## amorphous Ga-Zn oxide (Ga:Zn = 1:5), Zn atom (bonded to 4 O; 3.26 Å from the defect) at an O vacancy holding two H (charge 0; as two H on metals; the missing O was bonded to 4 Zn; nearest metals Zn at 1.6 Å, Zn at 2.1 Å, Zn at 2.1 Å, Zn at 2.7 Å and Zn at 3.5 Å)
DFT-r2SCAN results
remark: such values missed their lab check; a learned potential made the glass; includes a lasting rearrangement of the glass; the sign means little, as η is near 1
quadrupole coupling C_Q of ⁶⁷Zn: -12.5 MHz
field-gradient asymmetry η: 0.99